Calculated properties

ωB97M-V//ωB97X-D3(BJ) gives gaseous Mo(CO)4(PF3) (name: tetracarbonyl(trifluorophosphine)molybdenum) a C 2p component of the MO hosting the attached electron after geometry relaxation of the anion of 41 %, a Mo 4d component of the MO hosting the attached electron after geometry relaxation of the anion of 25 %, an O 2p component of the MO hosting the attached electron after geometry relaxation of the anion of 17 %, a Mo 5s component of the MO hosting the attached electron after geometry relaxation of the anion of 6 %, a weight of the relaxed anion's excess-electron orbital outside the span of the occupied free-atom shells of 6 % and an RMS orbital radius of the additional electron in the relaxed negative ion of 2.2 Å.
r2SCAN+rVV10 gives the reaction HfCl4 → HfCl3* + Cl* at a full inhibitor layer of p-toluidine (bound by toluidine → C7H8N* + ½ H2; 2.0 per nm²) on bare W(110) (1.48 nm² cell) (remark: not checked against measurements; an unconfirmed saddle) a transition-state energy relative to the separated reactants of -0.24 eV, an activation energy from the adsorbed state of 1.15 eV and a ΔE_TS, inhibited minus uninhibited surface, each at its best site of 2.78 eV.
RPBE on rescaled r2SCAN geometries gives the complex formed by two interstitial oxygen atoms in Cu (space group Fm-3m, cubic) (108-site supercell, 2.54 Å apart, sharing 2 host neighbours, each O beside 6 Cu) (remark: not checked against measurements) an E_b (positive if bound) of 0.274 eV.
ωB97M-V/C-PCM//B3LYP-D4 predicts that H2SO4-promoted Si–N hydrolysis of the silicon nitride model cluster Si(OH)3-NH2 in water (3 further explicit waters, etchant at 1 mol/L, its parts already together, associative path) (remark: this method missed its lab check) has a Gibbs energy ΔG of the post-reactive complex relative to the reactants at infinite separation (25 °C) of -95.1 kJ/mol.
ωB97M-V//ωB97X-D3(BJ) gives RuH(PF3)4⁺ → RuH(PF3)3⁺ + PF3 (gas phase) (remark: not checked against measurements) a D(0 K) of 1.72 eV.
PBEsol (partly with r2SCAN force constants) + T-matrix and Boltzmann transport predicts that an iron interstitial defect in alpha-Ga2O3 (charge +2, 4 unpaired electrons, no free-carrier scattering, 1e20 defects/cm³) (remark: the same calculation in r2SCAN missed its lab check on dopants that give free carriers; the defect's scattering is probably a little low; leaves out scattering by the defect's spin or reorientation) has a mean defect-induced phonon scattering rate at 1.5 THz of 9.4 ns⁻¹, a mean defect-induced phonon scattering rate at 2 THz of 58 ns⁻¹, a mean defect-induced phonon scattering rate at 3 THz of 200 ns⁻¹, a mean defect-induced phonon scattering rate at 4 THz of 120 ns⁻¹, a mean defect-induced phonon scattering rate at 6 THz of 140 ns⁻¹ and a mean defect-induced phonon scattering rate at 8 THz of 180 ns⁻¹.
rev-vdW-DF2//r2SCAN+rVV10 predicts that the reaction Ni* + Cl* + HI(g) → NiI* + HCl(g) at a top Ni atom (originally bonded to 5 Cl) on (10-14) facet of NiCl2 (1.44 nm² cell) (remark: not checked against measurements) has a ΔE_rxn for the ligand-uptake step of -0.26 eV.
transition-state theory on r2SCAN+rVV10 gives the reaction Mo(NtBu)2(NMe2)2 → Mo(NtBu)2(NMe2)* + NMe2* (Mo(NtBu)2(NMe2)2 = bis(tert-butylimido)bis(dimethylamido)molybdenum) at a full inhibitor layer of butanal (bound by butanal → C4H7O* + ½ H2; 5.9 per nm²) on bare Mo(110) (1.54 nm² cell, gas at 10 Pa) (remark: not checked against measurements; a structure isn't fully relaxed; from a constrained structure, not a true saddle; with estimated vibrations) an Arrhenius activation energy referenced to the adsorbed state at 250 °C of 5.25 eV, a log10 of the prefactor of the reaction from the adsorbed state in s⁻¹ at 250 °C of 8.5, a log10 of the rate constant from the adsorbed state in s⁻¹ at 250 °C of -42.0 and a log10 of the reactive sticking coefficient at 250 °C of -56.1.
DFT-r2SCAN gives the polar Pca2₁ phase of ZrO2 with 6.25 cat.% Ga and 6.25 cat.% Nb (stress-free, one quasi-random Zr28Ga2Nb2O64 cell, uniform polarization reversal with oxygen crossing the cation planes, through Pbcm) (remark: the same calculation in r2SCAN+rVV10 missed its lab check; real films switch at far lower fields) a homogeneous-switching coercive field from the path's steepest slope, forward of 13.7 MV/cm and a homogeneous-switching coercive field from the path's steepest slope, backward of 13.1 MV/cm.
ωB97M-V//ωB97X-D3(BJ) predicts that gaseous CoOF2⁺ (cation of: difluorooxocobalt) (remark: spin-contaminated; lacks the spin-orbit correction) has a 2S+1 (ground state) of 3.
ωB97M-V//PBE0-D3(BJ) gives the gas-phase reaction ZnH(SiH3) → Zn + SiH4 (remark: not checked against measurements; spin-contaminated) a one-step activation enthalpy at 298 K of 271.7 kJ/mol, a Gibbs activation energy of the one-step reaction at 298 K and 1 bar of 269 kJ/mol, a Gibbs activation energy of the one-step reaction at 500 K and 1 bar of 267 kJ/mol and a Gibbs activation energy of the one-step reaction at 700 K and 1 bar of 266 kJ/mol.
RPBE//rev-vdW-DF2 predicts that Pt(CO)2(ads) → Pt(CO)(ads) + CO(ads) on PtSi(011) with Si termination, axes b < a < c (remark: this method puts whole depositions too far uphill) has an energy of reaction with all species adsorbed separately of 0.20 eV.
r2SCAN-D4//ωB97X-D3(BJ) gives the gas-phase dissociation AlMe(NH2)2 → Al(NH2)2 + CH3 (remark: not checked against measurements) a 0 K bond dissociation energy of 3.35 eV.
r2SCAN+rVV10//rev-vdW-DF2 gives SiH2Cl2 on the Si-terminated C49-TiSi2(021) surface (a < c < b) (remark: the same calculation in rev-vdW-DF2 missed its lab check on binding energies; some starts fell apart, so it may be short-lived) a harmonic free energy of adsorption at 10 Pa and 200 °C of 0.82 eV, a harmonic free energy of adsorption at 10 Pa and 300 °C of 1.05 eV and a harmonic free energy of adsorption at 10 Pa and 400 °C of 1.27 eV.
transition-state theory on ωB97M-V//r2SCAN+rVV10 gives the reaction O-[C3H9Si]* + AlCl3 → O-AlCl2* + [C3H9Si]Cl at a full inhibitor layer of (dimethylamino)trimethylsilane (bound by SiMe3(NMe2) + H* → SiC3H9* + C2H7N; 2.8 per nm²) on a-SiO2 with a surface OH coverage of 4.1 per nm² (1.45 nm² cell, gas at 10 Pa) (remark: not checked against measurements; one patch of a glass that a learned potential made; the slab has a lower form; with estimated vibrations) a base-10 logarithm of the per-site net rate in s⁻¹ at 150 °C, assuming no competing reactions of -3.3, a base-10 logarithm of the per-site net rate in s⁻¹ at 250 °C, assuming no competing reactions of -2.8 and a base-10 logarithm of the per-site net rate in s⁻¹ at 350 °C, assuming no competing reactions of -2.5.
DFT-PBEsol predicts that Hf-substituted perovskite SrTiO3 (1 Hf on Ti sites per 4 formula units) ((001) film clamped to the lattice of LaNiO3, space group P4, pseudocubic axes a ≤ b) (remark: not checked against measurements; for one orientation of the dopants; omits the quantum motion that keeps real SrTiO3 non-polar; includes local shifts around the defects) has an average Ti polar off-centering along a of 0.000 Å, an avg. Ti polar shift ∥ b of 0.000 Å and a mean Ti polar displacement along the c axis of 0.134 Å.